Simulation summary

With MACE-MPA-0 (machine-learned potential), we obtain for the (100) surface of Ga3NAs2 (space group Imm2) (5.6 Å film) an E_surf of 0.48 J/m².
Calculations on the (10-10) facet of tungsten mononitride (space group P63/mmc) (4.9 Å thick layer) with MACE-MPA-0 (machine-learned potential) yield an E_surf of 1.01 J/m².